Task: estimate the DFT-PBEsol result for MgZnSnGeO6 (R3) (remark: doubtful: it includes the strain energy of another functional's geometry).
Answer: energy of mixing from MgZnSn2O6 and MgZnGe2O6 in the R3 structure 12.78 meV/atom

Task: estimate the DFT-PBEsol result for Sn3Zn2Mg2GeO12 (R3) (remark: doubtful: it includes the strain energy of another functional's geometry).
Answer: energy of mixing from MgZnSn2O6 and MgZnGe2O6 in the R3 structure 14.03 meV/atom